Relaxed structures from a DFT study of Re on Al's site in InAl3As4 (P-43m)

They can include metastable forms and reference structures, such as a clean host or a free molecule. Learned potentials proposed many of the starting structures, and made any amorphous part.

A periodic cell (Al17As24In6Re, charge -1, net moment 1 μB), relaxed in HSE06:
48
Lattice="-5.7807 -5.7807 5.7807 -5.7807 5.7807 5.7807 -5.7807 0 -11.5614" pbc="T T T"
As -7.286 -1.497 -10.033
Al -8.691 -0.005 -8.637
As -7.326 1.549 -7.301
As -10.055 -1.526 -7.25
Al -8.616 -2.901 -5.768
In -5.792 0.028 -5.824
Al -8.71 2.878 -5.769
In -11.53 -5.75 -5.719
In -11.578 -0.057 -5.722
As -7.243 -1.494 -4.272
As -10.062 1.48 -4.252
As -10.001 -4.23 -4.234
As -13.061 -1.572 -4.195
Re -11.556 -2.945 -2.881
Al -14.452 -0.019 -2.88
Al -8.655 -0.02 -2.879
Al -2.882 0.01 -2.879
Al -11.555 2.88 -2.88
As -10.045 -1.579 -1.566
As -7.25 -4.296 -1.493
As -4.26 -1.509 -1.494
As -13.045 1.482 -1.505
As -7.281 1.511 -1.505
As -10.039 4.279 -1.508
Al -8.647 -2.895 -0.009
In -11.524 -0.058 -0.043
In -5.789 -0.008 -0.002
Al -8.673 2.889 0.007
As -10.044 -4.284 1.489
As -13.051 -1.523 1.489
As -7.279 -1.509 1.518
As -10.059 1.484 1.5
As -4.295 1.485 1.516
As -7.282 4.275 1.515
Al -11.548 -2.899 2.883
Al -5.781 -2.898 2.917
Al -14.415 -0.005 2.88
Al -8.663 0.005 2.901
Al -11.543 2.882 2.895
Al -5.785 2.882 2.908
As -7.283 -4.283 4.314
As -10.044 -1.513 4.282
As -7.269 1.484 4.303
As -4.302 4.284 4.293
Al -8.678 -2.894 5.814
In -11.533 -0.009 5.799
Al -8.652 2.889 5.799
As -10.047 1.51 7.307

A periodic cell (Al17As24In6Re, charge +1, net moment 3 μB), relaxed in HSE06:
48
Lattice="-5.7807 -5.7807 5.7807 -5.7807 5.7807 5.7807 -5.7807 0 -11.5614" pbc="T T T"
As -7.301 -1.496 -10.038
As -10.069 -1.515 -7.264
As -7.368 1.567 -7.326
Al -8.611 -2.855 -5.805
In -5.743 0.054 -5.843
Al -8.735 2.927 -5.753
In -11.598 -5.726 -5.724
In -11.573 -0.049 -5.733
As -7.236 -1.472 -4.317
As -10.075 1.494 -4.27
As -9.981 -4.212 -4.227
Re -11.566 -2.901 -2.888
Al -8.617 0.027 -2.944
Al -2.891 -0.005 -2.89
Al -11.564 2.896 -2.892
As -9.982 -1.562 -1.579
As -7.238 -4.275 -1.518
As -4.266 -1.515 -1.508
As -13.051 1.498 -1.509
As -7.28 1.511 -1.517
As -10.043 4.28 -1.526
In -11.552 -0.05 -0.051
Al -8.613 -2.931 0.007
In -5.791 -0.014 -0.017
Al -8.669 2.888 -0.009
As -10.042 -4.268 1.495
As -13.056 -1.514 1.487
As -7.286 -1.505 1.507
As -10.049 1.469 1.467
As -4.326 1.504 1.519
As -7.294 4.269 1.508
Al -11.552 -2.895 2.88
Al -5.795 -2.892 2.899
Al -14.393 -0.012 2.913
Al -8.673 -0.009 2.889
Al -2.95 -0.012 2.87
Al -11.528 2.889 2.856
Al -5.818 2.888 2.924
As -7.304 -4.265 4.287
As -10.058 -1.509 4.271
As -7.298 1.468 4.313
As -4.329 4.306 4.315
Al -8.731 -2.929 5.777
In -11.55 -0.015 5.793
Al -8.674 2.887 5.793
As -10.067 1.512 7.299
As -7.365 -1.557 7.36
Al -8.73 0.028 8.724

A periodic cell (Al17As24In6Re, charge +1, net moment 1 μB), relaxed in HSE06:
48
Lattice="-5.7807 -5.7807 5.7807 -5.7807 5.7807 5.7807 -5.7807 0 -11.5614" pbc="T T T"
As -7.278 1.547 -7.314
As -10.075 4.291 -7.263
Al -8.661 -2.85 -5.801
In -11.55 -0.004 -5.779
In -5.73 0.005 -5.794
Al -8.686 2.929 -5.757
As -7.271 -1.486 -4.3
As -10.068 1.51 -4.284
As -10.074 -4.229 -4.239
As -13.061 -1.54 -4.222
Re -11.566 -2.892 -2.885
Al -8.65 0.026 -2.932
Al -2.891 -0.009 -2.891
Al -11.564 2.9 -2.891
Al -5.774 2.886 -2.887
Al -14.475 0.024 -2.849
As -10.063 -1.542 -1.557
As -7.26 -4.276 -1.511
As -4.271 -1.514 -1.509
As -13.063 1.514 -1.496
As -7.279 1.496 -1.512
As -10.044 4.265 -1.509
Al -8.646 -2.92 0.004
In -11.577 -0.003 -0.006
In -5.782 -0.014 -0.014
In -0.05 0.006 0.009
Al -8.657 2.879 -0.004
As -10.048 -4.271 1.504
As -13.059 -1.493 1.512
As -7.287 -1.506 1.494
As -1.518 -1.512 1.507
As -10.041 1.481 1.485
As -4.304 1.503 1.512
As -7.289 4.271 1.508
Al -5.791 -2.895 2.886
Al -14.438 -0.001 2.917
Al -8.673 -0.019 2.89
Al -2.907 -0.003 2.864
Al -11.543 2.887 2.866
Al -5.804 2.885 2.913
As -7.297 -4.271 4.278
As -10.055 -1.51 4.284
As -4.288 -1.496 4.27
As -7.305 1.481 4.296
Al -8.697 -2.921 5.779
In -11.559 -0.014 5.788
Al -8.687 2.878 5.787
As -10.066 1.494 7.293

A periodic cell (Al17As24In6Re, charge +2, net moment 2 μB), relaxed in DD-RSH-CAM:
48
Lattice="-5.7807 -5.7807 5.7807 -5.7807 5.7807 5.7807 -5.7807 0 -11.5614" pbc="T T T"
As -7.268 1.549 -7.324
Al -8.657 -2.826 -5.808
In -11.53 0.012 -5.798
In -5.716 -0.006 -5.775
Al -8.687 2.954 -5.751
As -7.279 -1.491 -4.287
As -10.056 1.518 -4.29
As -10.088 -4.223 -4.228
As -13.053 -1.542 -4.227
Re -11.567 -2.88 -2.881
Al -8.644 0.038 -2.946
Al -2.89 -0.013 -2.892
Al -11.563 2.895 -2.892
Al -5.785 2.887 -2.868
Al -14.481 0.035 -2.835
As -10.069 -1.543 -1.551
As -7.264 -4.268 -1.512
As -4.267 -1.517 -1.511
As -13.074 1.524 -1.492
As -7.291 1.491 -1.503
As -10.051 4.253 -1.506
Al -8.643 -2.947 0.023
In -11.597 0.013 0.012
In -5.777 -0.019 -0.013
In -0.064 -0.005 -0.011
Al -8.661 2.875 0.004
As -10.057 -4.266 1.525
As -13.068 -1.489 1.527
As -7.295 -1.509 1.492
As -10.04 1.48 1.495
As -4.298 1.512 1.511
As -7.292 4.266 1.508
Al -2.908 -0.012 2.829
Al -5.782 -2.894 2.867
Al -8.671 -0.025 2.89
Al -11.54 2.886 2.873
Al -5.806 2.885 2.906
Al -14.439 -0.009 2.954
As -7.289 -4.264 4.258
As -10.05 -1.511 4.284
As -4.279 -1.494 4.258
As -7.306 1.482 4.287
As -4.286 4.285 4.286
Al -8.701 -2.943 5.759
In -11.563 -0.018 5.788
Al -8.684 2.875 5.779
As -10.055 1.49 7.285
As -7.293 4.257 7.286

A periodic cell (Al17As24In6Re, charge +1, net moment 1 μB), relaxed in DD-RSH-CAM:
48
Lattice="-5.7807 -5.7807 5.7807 -5.7807 5.7807 5.7807 -5.7807 0 -11.5614" pbc="T T T"
As -7.279 1.55 -7.321
Al -8.666 -2.851 -5.797
In -11.542 -0.007 -5.777
In -5.738 0.009 -5.791
Al -8.68 2.927 -5.761
As -7.28 -1.484 -4.293
As -10.059 1.515 -4.283
As -10.074 -4.224 -4.233
As -13.055 -1.548 -4.221
Re -11.565 -2.891 -2.883
Al -14.466 0.021 -2.859
Al -8.659 0.024 -2.923
Al -2.89 -0.01 -2.891
Al -11.565 2.893 -2.891
Al -5.78 2.889 -2.882
As -10.067 -1.548 -1.558
As -7.268 -4.275 -1.506
As -15.845 -1.489 -1.488
As -4.271 -1.519 -1.512
As -13.072 1.519 -1.497
As -7.289 1.5 -1.511
As -10.05 4.262 -1.509
Al -8.658 -2.921 0.006
In -11.585 -0.006 -0.008
In -5.783 -0.015 -0.012
In -0.041 0.01 0.006
Al -8.667 2.879 0
As -10.051 -4.269 1.516
As -13.07 -1.494 1.521
As -7.296 -1.511 1.497
As -10.05 1.483 1.492
As -4.295 1.504 1.507
As -7.289 4.264 1.509
Al -5.787 -2.892 2.879
Al -14.448 0.003 2.923
Al -8.672 -0.017 2.89
Al -2.898 -0.001 2.86
Al -11.554 2.887 2.872
Al -5.792 2.886 2.908
As -7.294 -4.267 4.267
As -10.047 -1.514 4.28
As -4.278 -1.498 4.263
As -7.296 1.483 4.288
Al -8.686 -2.919 5.777
In -11.557 -0.015 5.787
Al -8.678 2.879 5.782
As -10.056 1.499 7.292
As -7.294 4.266 7.288

A periodic cell (Al17As24In6Re, charge -1, net moment 1 μB), relaxed in DD-RSH-CAM:
48
Lattice="-5.7807 -5.7807 5.7807 -5.7807 5.7807 5.7807 -5.7807 0 -11.5614" pbc="T T T"
As -7.284 -1.491 -10.027
Al -8.694 0 -8.632
As -7.333 1.551 -7.294
As -10.077 4.28 -7.262
As -10.053 -1.525 -7.249
Al -8.62 -2.905 -5.774
In -5.791 0.034 -5.822
Al -8.707 2.875 -5.763
In -11.53 -5.742 -5.719
In -11.583 -0.06 -5.714
As -7.249 -1.498 -4.277
As -9.994 -4.226 -4.238
As -13.058 -1.579 -4.186
As -10.062 1.484 -4.249
Re -11.558 -2.961 -2.88
Al -14.45 -0.02 -2.877
Al -8.657 -0.021 -2.881
Al -2.882 0.001 -2.88
Al -11.556 2.878 -2.88
As -10.048 -1.588 -1.578
As -7.252 -4.288 -1.495
As -4.262 -1.514 -1.493
As -13.045 1.485 -1.507
As -7.282 1.515 -1.512
As -10.041 4.285 -1.515
In -11.519 -0.063 -0.051
Al -8.652 -2.89 -0.014
In -5.793 -0.009 0.001
Al -8.674 2.893 0
As -10.034 -4.282 1.494
As -13.052 -1.522 1.489
As -7.285 -1.518 1.525
As -10.056 1.486 1.495
As -4.294 1.49 1.517
As -7.279 4.269 1.514
Al -11.545 -2.898 2.876
Al -5.783 -2.898 2.925
Al -14.412 -0.001 2.875
Al -8.663 0.005 2.9
Al -11.543 2.883 2.889
Al -5.783 2.882 2.913
As -7.293 -4.282 4.308
As -10.037 -1.522 4.276
As -7.272 1.486 4.307
Al -8.672 -2.89 5.818
In -11.53 -0.01 5.795
Al -8.652 2.892 5.806
As -10.046 1.513 7.314

A periodic cell (Al17As24In6Re, charge -2, net moment 2 μB), relaxed in DD-RSH-CAM:
48
Lattice="-5.7807 -5.7807 5.7807 -5.7807 5.7807 5.7807 -5.7807 0 -11.5614" pbc="T T T"
As -7.276 -1.468 -10.038
Al -8.66 0.054 -8.634
As -10.019 -1.505 -7.277
As -7.305 1.6 -7.285
Al -8.628 -2.931 -5.803
In -5.833 0.048 -5.816
Al -8.715 2.849 -5.759
In -11.507 -5.73 -5.746
As -10.039 -4.175 -4.272
As -7.276 -1.514 -4.281
As -10.085 1.459 -4.25
Re -11.565 -2.897 -2.89
Al -5.788 -2.888 -2.885
Al -8.7 -0.06 -2.864
Al -2.893 0.005 -2.889
Al -11.564 2.872 -2.892
As -7.28 -4.27 -1.483
As -10.038 -1.618 -1.506
As -4.278 -1.503 -1.493
As -13.04 1.459 -1.531
As -7.311 1.516 -1.527
As -10.068 4.308 -1.525
Al -8.651 -2.873 0.039
In -11.522 -0.078 -0.04
In -5.809 0.01 -0.002
Al -8.695 2.912 -0.019
As -10.059 -4.282 1.507
As -13.105 -1.501 1.494
As -10.073 1.516 1.492
As -4.285 1.51 1.486
As -7.288 4.279 1.496
As -7.267 -1.498 1.556
Al -11.589 -2.881 2.854
Al -5.759 -2.883 2.926
Al -8.673 0.036 2.891
Al -14.466 0.054 2.855
Al -5.78 2.892 2.888
As -10.076 -1.501 4.226
As -7.288 -4.283 4.275
As -7.274 1.514 4.292
As -4.288 4.265 4.28
Al -8.693 -2.874 5.745
In -5.817 -0.079 5.815
In -11.537 0.006 5.779
Al -8.65 2.912 5.804
As -7.305 -1.614 7.284
As -10.039 1.514 7.305
Al -8.646 -0.059 8.642

A periodic cell (Al17As24In6Re, charge +4), relaxed in DD-RSH-CAM with forces of up to 0.23 eV/Å left:
48
Lattice="-5.7807 -5.7807 5.7807 -5.7807 5.7807 5.7807 -5.7807 0 -11.5614" pbc="T T T"
As -7.188 1.613 -7.369
Al -8.623 -2.802 -5.846
In -11.508 0.036 -5.822
In -5.677 -0.053 -5.726
Al -8.716 2.981 -5.722
As -7.293 -1.512 -4.269
As -10.047 1.504 -4.281
As -13.065 4.245 -4.269
As -10.168 -4.16 -4.178
As -13.025 -1.557 -4.193
Re -11.567 -2.846 -2.882
Al -2.888 -0.031 -2.893
Al -8.618 0.05 -2.942
Al -11.557 2.885 -2.896
Al -5.791 2.882 -2.848
As -10.105 -1.555 -1.576
As -7.283 -4.24 -1.54
As -4.261 -1.515 -1.508
As -13.075 1.513 -1.506
As -7.28 1.485 -1.481
As -10.056 4.241 -1.512
Al -8.621 -2.945 0.045
In -11.618 0.04 0.04
In -5.753 -0.017 -0.003
Al -8.652 2.871 0.012
As -10.056 -4.243 1.534
As -13.059 -1.499 1.531
As -7.279 -1.497 1.488
As -10.013 1.472 1.498
As -4.274 1.537 1.541
As -7.294 4.268 1.503
Al -5.776 -2.894 2.846
Al -2.929 -0.053 2.806
Al -8.673 -0.047 2.891
Al -11.514 2.88 2.868
Al -5.833 2.874 2.909
Al -14.412 -0.049 2.979
As -7.291 -4.239 4.247
As -10.066 -1.5 4.288
As -4.288 -1.505 4.257
As -7.333 1.471 4.288
As -4.281 4.266 4.269
Al -8.726 -2.943 5.733
In -5.887 5.729 5.716
In -11.589 -0.015 5.773
Al -8.694 2.87 5.774
As -10.069 1.485 7.266
Al -8.731 0.049 8.727

A periodic cell (Al17As24In6Re, charge -4), relaxed in DD-RSH-CAM:
48
Lattice="-5.7807 -5.7807 5.7807 -5.7807 5.7807 5.7807 -5.7807 0 -11.5614" pbc="T T T"
As -7.284 -1.463 -10.03
Al -8.659 0.043 -8.584
As -7.267 1.656 -7.367
As -10.033 -1.495 -7.196
In -5.849 0.059 -5.874
Al -8.711 2.816 -5.752
In -11.454 -5.706 -5.681
Al -8.693 -2.923 -5.654
As -7.227 -1.49 -4.267
As -10.115 1.447 -4.235
As -10.17 -4.088 -4.08
As -13.078 -1.615 -4.134
Al -8.59 0.024 -2.888
Al -2.887 0.029 -2.888
Al -11.579 2.887 -2.851
Re -11.476 -2.605 -2.619
As -7.225 -4.265 -1.518
As -15.838 -1.489 -1.484
As -4.281 -1.478 -1.501
As -13.139 1.567 -1.493
As -7.254 1.602 -1.509
As -10.038 4.305 -1.508
As -9.712 -1.378 -1.324
In -12.165 -0.762 -0.753
In -5.827 0.017 0.004
Al -8.542 -2.903 0.054
Al -8.759 2.853 0.054
As -10.245 1.355 1.312
As -10.052 -4.268 1.476
As -4.29 1.505 1.513
As -7.299 4.275 1.508
As -13.147 -1.518 1.558
As -7.255 -1.47 1.613
Al -8.745 0.133 2.815
Al -11.464 2.851 2.818
Al -11.537 -2.823 2.859
Al -14.483 0.088 2.853
Al -5.774 2.913 2.917
Al -5.758 -2.855 2.974
As -10 -1.477 4.239
As -7.272 -4.285 4.313
As -7.297 1.527 4.288
Al -8.651 -2.854 5.811
In -11.547 -0.02 5.757
Al -8.665 2.933 5.801
In -5.892 -0.085 5.866
As -10.1 1.547 7.28
Al -8.678 0.023 8.636

A periodic cell (Al17As24In6Re, charge -3, net moment 1 μB), relaxed in DD-RSH-CAM:
48
Lattice="-5.7807 -5.7807 5.7807 -5.7807 5.7807 5.7807 -5.7807 0 -11.5614" pbc="T T T"
As -7.281 -1.466 -10.016
Al -8.664 0.041 -8.594
As -7.314 1.638 -7.306
As -10.039 -1.486 -7.206
In -5.822 0.05 -5.867
In -11.497 -5.706 -5.689
Al -8.667 -2.893 -5.681
Al -8.739 2.837 -5.703
As -7.22 -1.474 -4.264
As -10.127 1.441 -4.213
As -10.112 -4.13 -4.131
As -13.126 -1.56 -4.144
Al -8.585 0.035 -2.87
Al -2.878 0.032 -2.882
Al -11.573 2.888 -2.839
Re -11.542 -2.678 -2.683
As -7.216 -4.265 -1.513
As -15.835 -1.469 -1.461
As -4.269 -1.477 -1.503
As -13.115 1.556 -1.482
As -7.248 1.599 -1.498
As -10.026 4.302 -1.509
As -9.737 -1.438 -1.384
In -12.168 -0.804 -0.795
In -5.81 0.017 0.001
Al -8.542 -2.9 0.058
Al -8.752 2.85 0.067
As -10.242 1.355 1.312
As -10.041 -4.27 1.48
As -13.112 -1.515 1.548
As -4.291 1.512 1.523
As -7.291 4.277 1.516
As -7.26 -1.459 1.597
Al -8.747 0.134 2.815
Al -11.456 2.85 2.817
Al -11.525 -2.838 2.864
Al -14.452 0.067 2.868
Al -5.773 2.924 2.932
Al -5.765 -2.843 2.958
As -9.997 -1.479 4.245
As -7.275 -4.261 4.315
As -7.297 1.528 4.291
Al -8.666 -2.853 5.813
In -11.542 -0.023 5.762
Al -8.661 2.937 5.801
In -5.886 -0.074 5.855
As -10.108 1.565 7.273
Al -8.711 0.065 8.654

A periodic cell (Al17As24In6Re, charge +3, net moment 1 μB), relaxed in DD-RSH-CAM:
48
Lattice="-5.7807 -5.7807 5.7807 -5.7807 5.7807 5.7807 -5.7807 0 -11.5614" pbc="T T T"
As -7.265 1.586 -7.365
As -10.056 4.273 -7.285
Al -8.652 -2.82 -5.838
In -11.513 0.009 -5.804
In -5.692 -0.026 -5.753
Al -8.684 2.963 -5.735
As -7.293 -1.5 -4.289
As -10.051 1.514 -4.295
As -10.083 -4.182 -4.192
As -13.066 -1.568 -4.201
Re -11.564 -2.873 -2.886
Al -8.632 0.049 -2.949
Al -2.886 -0.024 -2.896
Al -11.556 2.886 -2.897
Al -5.781 2.883 -2.86
Al -14.49 0.046 -2.837
As -10.058 -1.563 -1.582
As -7.274 -4.261 -1.528
As -4.256 -1.528 -1.517
As -13.068 1.521 -1.501
As -7.279 1.485 -1.499
As -10.054 4.243 -1.507
Al -8.632 -2.95 0.027
In -11.608 0.011 0.011
In -5.762 -0.026 -0.02
In -0.078 -0.029 -0.043
Al -8.656 2.866 0
As -10.056 -4.259 1.526
As -13.06 -1.495 1.535
As -7.283 -1.507 1.482
As -10.021 1.464 1.489
As -4.277 1.518 1.52
As -7.296 4.256 1.507
Al -2.903 -0.035 2.813
Al -5.778 -2.894 2.851
Al -8.67 -0.051 2.887
Al -11.529 2.875 2.86
Al -5.814 2.868 2.908
Al -14.435 -0.031 2.962
As -7.282 -4.257 4.246
As -4.279 -1.498 4.243
As -10.056 -1.511 4.286
As -7.324 1.465 4.289
Al -8.707 -2.948 5.741
In -11.574 -0.023 5.784
Al -8.685 2.865 5.781
As -10.063 1.482 7.277
As -7.279 4.246 7.28

A periodic cell (Al17As24In6Re, net moment 2 μB), relaxed in DD-RSH-CAM:
48
Lattice="-5.7807 -5.7807 5.7807 -5.7807 5.7807 5.7807 -5.7807 0 -11.5614" pbc="T T T"
As -7.302 -1.488 -10.035
As -10.069 -1.521 -7.264
As -7.373 1.568 -7.313
In -5.764 0.061 -5.852
Al -8.616 -2.875 -5.799
Al -8.731 2.906 -5.758
In -11.576 -5.718 -5.714
In -11.579 -0.061 -5.719
As -7.241 -1.47 -4.314
As -10.076 1.494 -4.261
As -9.975 -4.211 -4.24
As -13.116 -1.565 -4.191
Re -11.566 -2.936 -2.889
Al -8.638 0.007 -2.917
Al -2.892 0 -2.89
Al -11.565 2.894 -2.891
As -10.01 -1.571 -1.591
As -7.246 -4.276 -1.514
As -4.269 -1.514 -1.509
As -13.052 1.496 -1.517
As -7.282 1.519 -1.524
As -10.042 4.287 -1.529
In -11.545 -0.062 -0.066
Al -8.637 -2.903 -0.013
In -5.795 -0.007 -0.014
Al -8.674 2.893 -0.012
As -10.039 -4.27 1.488
As -13.057 -1.518 1.484
As -7.291 -1.506 1.509
As -10.057 1.475 1.467
As -4.317 1.503 1.516
As -7.291 4.27 1.509
Al -11.548 -2.892 2.873
Al -5.799 -2.892 2.906
Al -14.403 0 2.884
Al -8.673 0.002 2.889
Al -2.941 -0.001 2.901
Al -11.541 2.89 2.858
Al -5.805 2.889 2.923
As -7.307 -4.269 4.294
As -10.051 -1.511 4.269
As -7.289 1.473 4.314
As -4.323 4.307 4.312
Al -8.707 -2.902 5.796
In -11.546 -0.009 5.789
Al -8.669 2.892 5.795
As -10.066 1.518 7.303
Al -8.708 0.009 8.698

A periodic cell (Al17As24In6Re), relaxed in DD-RSH-CAM with forces of up to 0.23 eV/Å left:
48
Lattice="-5.7807 -5.7807 5.7807 -5.7807 5.7807 5.7807 -5.7807 0 -11.5614" pbc="T T T"
In -5.792 0.006 -11.543
As -7.27 1.542 -7.306
Al -8.665 -2.872 -5.787
In -5.769 0.003 -5.802
Al -8.682 2.906 -5.772
As -7.272 -1.498 -4.283
As -10.065 1.505 -4.279
As -10.081 -4.235 -4.248
As -13.041 -1.542 -4.225
Re -11.566 -2.91 -2.887
Al -14.459 0.005 -2.869
Al -8.666 0.006 -2.912
Al -2.892 0.002 -2.891
Al -11.565 2.895 -2.89
As -10.083 -1.545 -1.555
As -7.27 -4.28 -1.507
As -4.272 -1.508 -1.506
As -13.064 1.508 -1.499
As -7.282 1.504 -1.52
As -10.045 4.266 -1.51
Al -8.666 -2.902 -0.011
In -11.546 -0.005 -0.014
In -5.791 -0.01 -0.009
Al -8.663 2.884 -0.006
As -10.051 -4.277 1.495
As -13.065 -1.489 1.501
As -7.294 -1.515 1.501
As -1.518 -1.51 1.509
As -10.047 1.502 1.501
As -4.295 1.499 1.508
As -7.289 4.276 1.505
Al -11.557 -2.889 2.876
Al -5.789 -2.889 2.903
Al -14.452 0.007 2.895
Al -8.672 -0.008 2.89
Al -2.893 0.006 2.887
Al -11.552 2.889 2.882
Al -5.794 2.889 2.899
As -7.295 -4.276 4.286
As -10.048 -1.518 4.277
As -4.281 -1.491 4.28
As -7.299 1.502 4.28
As -4.291 4.28 4.284
Al -8.677 -2.903 5.795
In -11.551 -0.01 5.784
In -5.798 -0.005 5.789
Al -8.681 2.884 5.789
As -10.064 1.503 7.3

A periodic cell (Al17As24In6Re, charge -2), relaxed in DD-RSH-CAM:
48
Lattice="-5.7807 -5.7807 5.7807 -5.7807 5.7807 5.7807 -5.7807 0 -11.5614" pbc="T T T"
As -7.29 -1.482 -10.018
Al -8.704 0.009 -8.615
As -7.344 1.555 -7.295
As -10.043 -1.535 -7.232
Al -8.608 -2.92 -5.755
In -5.802 0.036 -5.832
Al -8.72 2.861 -5.783
In -11.519 -5.738 -5.71
In -11.587 -0.083 -5.689
As -7.241 -1.503 -4.269
As -9.993 -4.214 -4.234
As -13.039 -1.612 -4.157
As -10.056 1.474 -4.24
Re -11.559 -3.001 -2.87
Al -14.44 -0.041 -2.894
Al -8.661 -0.041 -2.867
Al -2.884 0.012 -2.88
Al -11.557 2.865 -2.881
As -10.057 -1.614 -1.606
As -7.243 -4.285 -1.5
As -4.264 -1.502 -1.486
As -13.05 1.473 -1.515
As -7.289 1.528 -1.514
As -10.037 4.293 -1.525
In -11.51 -0.085 -0.076
Al -8.654 -2.878 -0.033
In -5.803 0.005 0.003
Al -8.68 2.906 0
As -10.034 -4.277 1.485
As -13.064 -1.527 1.471
As -7.288 -1.513 1.528
As -10.063 1.488 1.487
As -4.301 1.497 1.522
As -7.279 4.285 1.509
Al -11.55 -2.888 2.868
Al -5.781 -2.893 2.933
Al -14.407 0.011 2.856
Al -8.661 0.026 2.9
Al -11.534 2.887 2.89
Al -5.793 2.885 2.913
As -7.297 -4.278 4.316
As -10.034 -1.516 4.269
As -7.26 1.486 4.315
As -4.305 4.277 4.289
Al -8.669 -2.875 5.837
In -11.519 0.002 5.792
Al -8.644 2.902 5.805
As -10.04 1.525 7.315

A periodic cell (Al17As24In6Re, charge -1, net moment 3 μB), relaxed in DD-RSH-CAM:
48
Lattice="-5.7807 -5.7807 5.7807 -5.7807 5.7807 5.7807 -5.7807 0 -11.5614" pbc="T T T"
As -7.273 -1.478 -10.025
Al -8.661 0.046 -8.634
As -10.017 -1.511 -7.271
As -10.07 4.262 -7.262
As -7.329 1.592 -7.242
Al -8.597 -2.916 -5.819
In -5.803 0.04 -5.805
In -11.52 -5.739 -5.737
In -11.582 -0.081 -5.741
Al -8.728 2.866 -5.72
As -9.997 -4.187 -4.294
As -7.257 -1.518 -4.279
As -10.079 1.447 -4.231
Re -11.556 -2.892 -2.879
Al -14.438 -0.063 -2.902
Al -8.669 -0.063 -2.858
Al -2.882 -0.013 -2.879
Al -11.554 2.875 -2.88
Al -5.799 2.886 -2.909
As -7.265 -4.275 -1.478
As -9.983 -1.618 -1.456
As -4.263 -1.517 -1.486
As -13.027 1.448 -1.529
As -7.297 1.502 -1.514
As -10.052 4.301 -1.516
In -11.52 -0.079 -0.022
In -5.79 -0.003 0.001
Al -8.681 2.898 -0.009
Al -8.614 -2.906 0.077
As -10.051 -4.294 1.525
As -13.088 -1.507 1.512
As -10.057 1.497 1.496
As -4.282 1.504 1.5
As -7.28 4.266 1.508
As -7.248 -1.5 1.563
Al -5.748 -2.895 2.929
Al -14.445 0.046 2.875
Al -8.663 0.018 2.901
Al -11.548 2.881 2.899
Al -5.78 2.88 2.905
As -10.076 -1.504 4.239
As -7.274 -4.293 4.279
As -7.27 1.495 4.308
Al -8.711 -2.908 5.727
In -11.535 -0.005 5.795
Al -8.646 2.897 5.814
As -7.342 -1.616 7.258
As -10.032 1.5 7.315

A periodic cell (Al17As24In6Re, charge -1, net moment 5 μB), relaxed in DD-RSH-CAM:
48
Lattice="-5.7807 -5.7807 5.7807 -5.7807 5.7807 5.7807 -5.7807 0 -11.5614" pbc="T T T"
As -7.284 -1.509 -10.038
Al -8.685 -0.03 -8.631
As -10.062 -1.546 -7.253
As -7.354 1.46 -7.244
Al -8.634 -2.92 -5.768
In -11.569 -0.029 -5.753
In -5.798 -0.011 -5.791
Al -8.693 2.86 -5.769
As -9.974 -4.318 -4.292
As -7.271 -1.519 -4.244
As -10.06 1.49 -4.25
Re -11.557 -2.895 -2.877
Al -8.651 0.003 -2.863
Al -2.883 -0.003 -2.879
Al -11.554 2.878 -2.88
As -7.283 -4.295 -1.493
As -9.962 -1.489 -1.458
As -4.264 -1.507 -1.488
As -13.047 1.492 -1.508
As -7.26 1.526 -1.507
As -10.04 4.268 -1.503
Al -8.637 -2.885 0.031
In -17.305 -0.009 0.028
In -11.534 -0.03 -0.012
In -5.783 -0.002 0.009
Al -8.668 2.885 0.007
As -10.045 -4.299 1.495
As -13.043 -1.543 1.493
As -7.268 -1.5 1.546
As -10.064 1.51 1.519
As -4.263 1.485 1.516
As -7.279 4.278 1.508
Al -11.538 -2.898 2.874
Al -5.789 -2.899 2.928
Al -14.422 -0.03 2.871
Al -8.663 0.023 2.901
Al -11.556 2.882 2.919
Al -5.773 2.882 2.884
As -7.282 -4.298 4.308
As -10.055 -1.503 4.256
As -7.264 1.511 4.284
As -4.274 4.259 4.265
Al -8.688 -2.886 5.774
In -11.541 -0.002 5.788
Al -8.657 2.884 5.798
As -7.36 -1.485 7.257
As -10.066 1.524 7.31
Al -8.674 0.003 8.665

A periodic cell (Al17As24In6Re, charge +1, net moment 3 μB), relaxed in DD-RSH-CAM:
48
Lattice="-5.7807 -5.7807 5.7807 -5.7807 5.7807 5.7807 -5.7807 0 -11.5614" pbc="T T T"
As -7.301 -1.496 -10.038
As -10.069 -1.516 -7.264
As -7.38 1.567 -7.324
Al -8.607 -2.854 -5.808
In -5.744 0.058 -5.847
Al -8.738 2.927 -5.751
In -11.596 -5.722 -5.719
In -11.575 -0.052 -5.73
As -7.235 -1.471 -4.318
As -10.077 1.494 -4.268
As -9.969 -4.212 -4.228
Re -11.567 -2.902 -2.888
Al -8.614 0.028 -2.944
Al -2.891 -0.005 -2.89
Al -11.564 2.897 -2.892
As -9.972 -1.562 -1.579
As -7.237 -4.274 -1.518
As -4.265 -1.517 -1.509
As -13.05 1.497 -1.511
As -7.28 1.513 -1.517
As -10.042 4.279 -1.526
In -11.551 -0.053 -0.054
Al -8.611 -2.931 0.008
In -5.79 -0.015 -0.018
Al -8.67 2.888 -0.009
As -10.04 -4.269 1.495
As -13.056 -1.515 1.487
As -7.286 -1.505 1.509
As -10.049 1.469 1.466
As -4.327 1.505 1.52
As -7.295 4.268 1.509
Al -11.552 -2.895 2.88
Al -5.795 -2.892 2.9
Al -14.39 -0.014 2.914
Al -8.673 -0.009 2.889
Al -2.953 -0.014 2.869
Al -11.529 2.889 2.855
Al -5.819 2.888 2.925
As -7.305 -4.266 4.287
As -10.058 -1.509 4.269
As -7.298 1.468 4.314
As -4.331 4.307 4.316
Al -8.734 -2.929 5.775
In -11.55 -0.015 5.793
Al -8.674 2.887 5.793
As -10.068 1.514 7.298
As -7.376 -1.555 7.36
Al -8.733 0.03 8.725
